GaBa2GeAs (P2_1/m) was studied in r2SCAN+rVV10, where its first-neighbor distance r(Ga–As) equals 2.38 Å, its first-neighbor distance r(Ga–Ge) equals 2.55 Å and its first-neighbor distance r(Ba–As) equals 3.12 Å.

bismuth uranium sulfide (Bi6US12) (R-3) was studied in r2SCAN+rVV10, where its first-neighbor distance r(U–S) equals 2.56 Å and its first-neighbor distance r(Bi–S) equals 2.73 Å.

Sr2BiMgO6 (P21/c) was studied in r2SCAN, where its first-neighbor distance r(Mg–O) equals 2.07 Å, its first-neighbor distance r(Bi–O) equals 2.08 Å and its first-neighbor distance r(Sr–O) equals 2.54 Å.

Within r2SCAN+rVV10, Ag3I2F (Cmcm) is found to have a first-neighbor distance r(Ag–F) of 2.23 Å and a first-neighbor distance r(Ag–I) of 2.73 Å.

Within r2SCAN, Ba3Rh7Si2 (R-3m) is found to have a first-neighbor distance r(Rh–Si) of 2.37 Å, a NN Rh–Rh separation of 2.77 Å, a first-neighbor distance r(Ba–Si) of 3.32 Å and a first-neighbor distance r(Ba–Rh) of 3.34 Å.

the Ca-Zr-Rh compound CaZrRh4 (F-43m) was studied in r2SCAN, where its NN Rh–Rh separation equals 2.61 Å, its first-neighbor distance r(Ca–Rh) equals 3.06 Å and its first-neighbor distance r(Zr–Rh) equals 3.06 Å.

TaPt4Zn3 (P4/mmm) was studied in r2SCAN, where its first-neighbor distance r(Pt–Zn) equals 2.65 Å and its first-neighbor distance r(Ta–Pt) equals 2.80 Å.

Within r2SCAN+U, Li2Fe2TiO5 (P1) is found to have a first-neighbor distance r(Ti–O) of 1.90 Å, a first-neighbor distance r(Li–O) of 2.01 Å and a first-neighbor distance r(Fe–O) of 2.03 Å.

Sc2Co2Zn15 (R-3m) was studied in r2SCAN, where its NN Co–Co separation equals 2.42 Å, its NN Zn–Zn separation equals 2.48 Å and its first-neighbor distance r(Sc–Co) equals 2.92 Å.

rubidium magnesium plutonium oxide (Rb2MgPu3O12) (R-3m) was studied in r2SCAN, where its first-neighbor distance r(Pu–O) equals 1.84 Å, its first-neighbor distance r(Mg–O) equals 2.05 Å and its first-neighbor distance r(Rb–O) equals 3.23 Å.

Within r2SCAN, the Co-Rh-Pt compound Co2RhPt3 (Cmmm) is found to have a first-neighbor distance r(Co–Pt) of 2.64 Å and a first-neighbor distance r(Co–Rh) of 2.67 Å.

Sc3PaS6 (P21/m) was studied in r2SCAN, where its first-neighbor distance r(Sc–S) equals 2.53 Å and its first-neighbor distance r(Pa–S) equals 2.82 Å.

Within r2SCAN, vanadium molybdenum silicide (VMo4Si3) (I4/mcm) is found to have a NN Si–Si separation of 2.40 Å, a NN V–V separation of 2.40 Å, a first-neighbor distance r(V–Si) of 2.51 Å and a first-neighbor distance r(Mo–Si) of 2.55 Å.

yttrium bismuth iridium oxide (YBiIrO6) (P-31c) was studied in r2SCAN, where its first-neighbor distance r(Ir–O) equals 1.94 Å, its first-neighbor distance r(Y–O) equals 2.24 Å and its first-neighbor distance r(Bi–O) equals 2.36 Å.

cesium copper molybdenum bromide (CsCu2MoBr8) (C2/m) was studied in r2SCAN+U+rVV10, where its first-neighbor distance r(Cu–Br) equals 2.29 Å, its first-neighbor distance r(Mo–Br) equals 2.60 Å and its first-neighbor distance r(Cs–Br) equals 3.61 Å.

Within r2SCAN, CaPt4P6 (C2/c) is found to have a NN P–P separation of 2.18 Å, a first-neighbor distance r(Pt–P) of 2.35 Å and a first-neighbor distance r(Ca–Pt) of 2.80 Å.